Computed values

With r²SCAN on r²SCAN+rVV10 geometries, we obtain for a surface Rh atom (bonded to 9 Rh, and to O of the adsorbate; 0.1 Å above the adsorbate-free surface's top heavy atom; one of 6 alike) beside the adsorbed product of the step O2 → O* + O* (O2 dissociates at its O-O bond) on bare (111)-oriented rhodium surface (adsorbed at an areal density of 1.01/nm²) (remark: the product may have lower forms) a Bader charge of Rh (ground state) of 0.20 e, a Bader charge of Rh (with the core hole, counting its charge) of 0.06 e and a range of the initial-state Rh 3d5/2 shifts over the like atoms (highest less lowest) of 0.13 eV.